## GaS, sheet, -1.5% uniaxial strain in its plane, at right angles to a shortest lattice vector
HSE06@PBE results
EA: 3.5 eV

## α-HgI2 (space group P42/nmc), -1.2% biaxial strain in the (001) plane
PBE+D3(BJ) results
remark: without LO-TO splitting
maximum zone-center phonon frequency (no LO-TO splitting): 134 cm⁻¹
lab value: unstrained HgI2 (red, P42/nmc): highest zone-centre phonon 144 cm⁻¹ (single crystal, B1g mode; some weaker modes not observed, Raman)

## Mg2Cd3O5 (space group Imm2)
LDA results
formation energy per atom: -1.7 eV atom⁻¹

## rutile GeO2
HSE06 results
theoretical E_gap: 3.5 eV
lab value: band gap 4.68 eV (rutile)